Calculated properties

CdZn$_{3}$Be$_{2}$Se$_{2}$Te$_{4}$ in C2, #5
functional: HSE06 hybrid DFT
calculated E$_{g}$: 2.15 eV

Zn$_{4}$CdMg$_{3}$Te$_{8}$ in P3m1, #156
functional: PBEsol+D3
calculated E$_{g}$: 1.12 eV